Formula; Symmetry; Case; Theory; Remark; Result
monoclinic HfO2; P21/c; Ba on Hf's site next to Zr on Hf's site, charge -1, spin 1/2, about C1 symmetry, nucleus: O with 2 Hf at 2.00 to 2.07 Å, 1 O at 2.04 Å and 1 Ba at 2.45 Å, 2.04 Å from the atom with the most spin; HSE06; this charge is never the stable one; "isotropic part of the ¹⁷O hyperfine tensor -65.7 MHz; ¹⁷O anisotropic hfi parameter (A∥ − a)/2 -73.9 MHz; ¹⁷O NQCC -6.55 MHz; asymmetry parameter of the electric-field-gradient (EFG) tensor 0.36; net spin within the atom's Voronoi cell 0.437 electrons; PAW-sphere s spin population of the atom 0.011 electrons"
monoclinic ZrO2; P21/c; La on Zr's site next to Sc on Zr's site, charge -1, spin 1/2, about C1 symmetry, nucleus: O with 1 O at 2.12 Å, 3 Zr at 2.18 to 2.21 Å and 1 Sc at 2.66 Å, 2.12 Å from the atom with the most spin; PBEsol on HSE06 geometries; this charge is never the stable one; "isotropic part of the ¹⁷O hyperfine tensor -55.0 MHz; ¹⁷O anisotropic hfi parameter (A∥ − a)/2 -66.8 MHz; ¹⁷O NQCC -5.95 MHz; net spin within the atom's Voronoi cell 0.426 electrons"
alpha-aluminum(III) oxide; R-3c; Ge-Ca pair (Ge_Al–Ca_Al), charge -1, spin 1/2, about C3 symmetry, nucleus: O with 4 Al at 1.82 to 2.00 Å, 4.23 Å from the atom with the most spin, mean of 3 alike; PBEsol on HSE06 geometries; this charge is never the stable one; "isotropic part of the ¹⁷O hyperfine tensor -7.49 MHz; ¹⁷O anisotropic hfi parameter (A∥ − a)/2 -0.85 MHz; ¹⁷O NQCC 2.03 MHz; net spin within the atom's Voronoi cell 0.006 electrons"